First-principles data

Within r2SCAN + spin-orbit coupling, CoPt3Si4Y2 (space group P-4m2, no. 115) is found to have a magnetic anisotropy constant of 1.02 MJ/m³ and a magnetic anisotropy energy of 1.1 meV per magnetic atom.

Within HSE06 + spin-orbit coupling, n-type carriers in Bi2Ca2Mg (space group Cmc21, no. 36) is found to have a highest power factor over relaxation time (600 K) of 13 ×10¹⁰ W/(m K² s) and a highest power factor over relaxation time (900 K) of 24 ×10¹⁰ W/(m K² s).

Within r2SCAN, Ir2MgY3 (space group P4/mmm, no. 123) is found to have a quadrupole coupling size (Ir) of 99.9 MHz and a highest NQR line (Ir) of 50.0 MHz.

Within r2SCAN with HSE06 band edges, As on the O site in AsBBa3O3 (space group P63/mmc, no. 194) (in the growth environment that most promotes this defect) is found to have a formation energy with Fermi level at valence band top (charge +2) of 1.32 eV.

B6Ba7BiO18 (space group R-3, no. 148) was studied in r2SCAN, where its electron effective mass equals 21.00 electron masses.

O3SmV (space group P21/c, no. 14) was studied in HSE06 (remark: 4f levels left out), where its computed least direct gap equals 2.79 eV.

amorphous Mo42Cu24Ta21Al13 alloy was studied in r2SCAN (remark: a learned potential made the glass), where its Young's modulus equals 125.123 GPa.

HgO6PtSr3 (space group R-3c, no. 167) was studied in r2SCAN, where its quadrupole coupling size (Hg) equals 190 MHz and its highest NQR line (Hg) equals 95.2 MHz.

Cl4KRu (space group P-1, no. 2) was studied in r2SCAN+rVV10, where its electron effective mass equals 8.80 electron masses.

The Mössbauer hyperfine parameters of 197Au in sodium tetrafluoroaurate (space group I4/mcm, no. 140) was studied in r2SCAN, where its quadrupole splitting (Au) equals -2.50 mm/s, its field gradient Vzz (Au) equals -23.6 ×10²¹ V/m² and its field gradient's asymmetry (Au) equals 0.03.

Within r2SCAN, a-Ti28W28Co27N17 (remark: a learned potential made the glass; the density missed its lab check) is found to have a mean coordination by solid-angle shells of 11.350 and a mean bond length by solid-angle shells of 2.642 Å.

Within r2SCAN + spin-orbit coupling, As3Ni12V (space group P4/mmm, no. 123) is found to have a magnetic anisotropy energy of 0.035 meV per magnetic atom.

VS (space group P-6m2) was studied in r2SCAN + spin-orbit coupling, where its magnetic anisotropy constant equals 0.030 MJ/m³ and its magnetic anisotropy energy equals 0.0050 meV per magnetic atom.

Within r2SCAN + spin-orbit coupling, Ga2HgSe2 (space group R-3m, no. 166) is found to have a undoped Seebeck coefficient (600 K) of -193 μV/K.

Within r2SCAN + spin-orbit coupling, Al8Mn4Th (space group I4/mmm, no. 139) is found to have a magnetic anisotropy constant of -3.16 MJ/m³ and a magnetic anisotropy energy of -1.0 meV per magnetic atom.

Within r2SCAN, monoclinic Cu2S3Si is found to have a hole polaron mass of 0.94 m_e.